DFT results

Formula & System & Functional & Remark & Result \\
\hline
Ga at the coincidence interface of Mo(110) with Ru(0001) & one solute atom per 1.05 nm², matched at 15:16 surface cells, rotated by 24.7°, Ru strained by 3% and 0.9% & r²SCAN & this method missed its lab check; an idealized interface, with no sites tried inside the Ru & change in ideal work of separation per segregant atom, Rice-Wang thermodynamic model, segregant on the Ru fracture surface (negative if embrittling) -0.29 eV; change in work of separation per area for cleavage that leaves the solute on ruthenium -0.04 J m-2 \\
manganese on the aluminum sublattice at the (113)[1-10] symmetric tilt CSL boundary (Σ = 11) in the L1_2 phase of Al3Sc & solute coverage of one atom per 1.11 nm² & PBEsol & not checked against measurements & ΔW_sep per solute atom (Rice-Wang), as-cleaved solute site, negative for embrittlement 0.88 eV \\
substitutional As at a Si site of the coincidence interface joining Si-terminated CoSi2(111) to N-terminated wurtzite AlN(000-1) & areal solute density 1/1.10 nm⁻², commensurate 9:13 surface cells, θ = 13.9°, ε(AlN) = 0.7%, 0.7% & PBEsol & the same calculation in r2SCAN missed its lab check; an idealized interface, with no sites tried inside the AlN; the conductor would break within itself first & ΔW_sep per solute atom (Rice-Wang), solute on the CoSi2 fracture surface, negative for embrittlement -0.94 eV \\
interfacial Mo in the Ir(111)/Ti-TiN(111) coincidence interface (Ti-terminated TiN) & areal solute density 1/1.02 nm⁻², commensurate 16:13 surface cells, θ = 13.9°, ε(TiN) = 0.8%, 0.8% & PBEsol & the same calculation in r2SCAN missed its lab check; an idealized interface, with no sites tried inside the TiN; the conductor would break within itself first & change in ideal work of separation per segregant atom, Rice-Wang thermodynamic model, segregant on the Ir fracture surface (negative if embrittling) -0.40 eV \\
substitutional Ni on Si sites at the (114)[1-10] symmetric tilt grain boundary of C11b-WSi2 & solute coverage of one atom per 0.82 nm² & PBEsol & not checked against measurements; the fracture surfaces are metastable & ΔW_sep per solute atom (Rice-Wang), as-cleaved solute site, negative for embrittlement 1.50 eV \\
Ge-segregated Mo(110)/TiN(001) coincidence interface & areal solute density 1/0.84 nm⁻², commensurate 12:10 surface cells, θ = 26.2°, ε(TiN) = -1.9%, -4.1% & PBEsol & the same calculation in r2SCAN missed its lab check; an idealized interface, with no sites tried inside the TiN; the fracture surfaces are metastable & ΔW_sep per solute atom (Rice-Wang), solute on the TiN fracture surface, negative for embrittlement 2.11 eV \\
arsenic at the coincidence interface joining Cu(111) to bcc Ta(110) & Γ = 1/0.78 atoms/nm², 14:10 interface supercell, twisted by 10.2°, Ta lattice strained 3.1% and -2.7% & PBEsol & the same calculation in r2SCAN missed its lab check; an idealized interface, with no sites tried inside the Ta; the conductor would break within itself first & change in ideal work of separation per segregant atom, Rice-Wang thermodynamic model, segregant on the Ta fracture surface (negative if embrittling) -1.63 eV \\
substitutional Cu on an Si site at the coincidence interface between tetragonal WSi2(110) and Si-terminated cubic 3C-SiC(111) & areal solute density 1/0.71 nm⁻², commensurate 4:9 surface cells, θ = 0.2°, ε(SiC) = -1.7%, -2.5% & r²SCAN & this method missed its lab check; an idealized interface, with no sites tried inside the SiC & ΔW_sep per solute atom (Rice-Wang), solute on the WSi2 fracture surface, negative for embrittlement -0.57 eV; ΔW_sep (solute on the WSi2 fracture surface) -0.13 J m-2 \\
Cr segregated at the Σ5 (310)[001] symmetric tilt grain boundary in bcc Mo & solute coverage of one atom per 0.78 nm² & RPBE & only its sign in r2SCAN was checked against measurements & Rice-Wang change in cleavage work per impurity atom (negative when embrittling), impurity at its minimum-energy site on either cleaved surface -0.19 eV \\
tellurium impurity at the CSL Σ3 (111)[1-10] symmetric tilt boundary in face-centred cubic copper & solute coverage of one atom per 0.66 nm² & r²SCAN & only its sign was checked against measurements & ΔW_sep per solute atom (Rice-Wang), as-cleaved solute site, negative for embrittlement -2.70 eV; ΔW_sep (solute at its as-cleaved surface site) -0.65 J m-2 \\
Mg at the Σ5 (310)[001] symmetric tilt grain boundary in fcc Ir & one solute atom per 0.94 nm² & PBEsol & only its sign in r2SCAN was checked against measurements & ΔW_sep per solute atom (Rice-Wang), as-cleaved solute site, negative for embrittlement -0.20 eV \\
B substituting for Si at the coincidence interface of tetragonal MoSi2(110) with O-terminated α-quartz SiO2(0001) & one solute atom per 1.59 nm², matched at 9:7 surface cells, rotated by 19°, SiO2 strained by 4.4% and 4% & PBEsol & the same calculation in r2SCAN missed its lab check; an idealized interface, with no sites tried inside the SiO2; the partner has distorted; the fracture surfaces are metastable; a lower, rearranged form isn't counted; the conductor would break within itself first; the bare oxygen-rich face may have a lower form & ΔW_sep per solute atom (Rice-Wang), solute on the MoSi2 fracture surface, negative for embrittlement 0.22 eV \\
silicon at the coincidence interface joining Ir(111) to bcc Ta(110) & Γ = 1/0.77 atoms/nm², 6:5 interface supercell, twisted by 19.5°, Ta lattice strained 0.8% and -1.3% & PBEsol & the same calculation in r2SCAN missed its lab check; an idealized interface, with no sites tried inside the Ta; the conductor would break within itself first & change in ideal work of separation per segregant atom, Rice-Wang thermodynamic model, segregant on the Ir fracture surface (negative if embrittling) -0.58 eV \\
interstitial F at the metastable form of the coincidence interface of C54 TiSi2(001) with N-terminated wurtzite AlN(000-1) & 0.79 nm² per solute atom, 4:9 coincidence of surface unit cells, 0.1° in-plane rotation, strain in AlN of 2.5% and 1.9%, a-axis shortest and c-axis longest & r²SCAN & this method missed its lab check; an idealized interface, with no sites tried inside the AlN; the clean interface may be only metastable; a lower, rearranged form on a fracture surface isn't counted; the conductor would break within itself first; the fracture surfaces are metastable & ΔW_sep per solute atom (Rice-Wang), solute on the TiSi2 fracture surface, negative for embrittlement -0.84 eV; ΔW_sep (solute on the TiSi2 fracture surface) -0.17 J m-2 \\
interstitial C atom at the Σ11 (113)[1-10] symmetric tilt boundary of fluorite-structured CoSi2 & solute coverage of one atom per 0.94 nm² & PBEsol & not checked against measurements; it's nearly two separate defects in one place; on the faces it's nearly two separate defects; the fracture surfaces are metastable & Rice-Wang change in cleavage work per impurity atom (negative when embrittling), impurity at its minimum-energy site on either cleaved surface -1.41 eV \\
Si segregated to the coincidence interface between Ir(111) and N-terminated wurtzite AlN(000-1) & areal solute density 1/0.77 nm⁻², commensurate 4:3 surface cells, θ = 30°, ε(AlN) = 1%, 1% & RPBE & the same calculation in r2SCAN missed its lab check; an idealized interface, with no sites tried inside the AlN; the fracture surfaces are metastable; includes a transfer of charge that parted faces wouldn't have & ΔW_sep per solute atom (Rice-Wang), solute on the AlN fracture surface, negative for embrittlement -1.89 eV \\